Formula & Case & Method & Remark & Base-10 logarithm of the equilibrium fractional coverage of the intact adsorbate at 400 °C, without reactions \\
\hline
amorphous SiO2 with 4.1 OH per nm² & MoCl5 adsorbed on a full inhibitor layer of pivalic acid (bound by tBuCOOH + OH* → C5H9O2* + H2O; 2.8 per nm²), 1.45 nm² cell, gas at 10 Pa & transition-state theory on r2SCAN+rVV10 & not checked against measurements; one patch of a glass that a learned potential made; the slab has a lower form; with estimated vibrations & -7.0 \\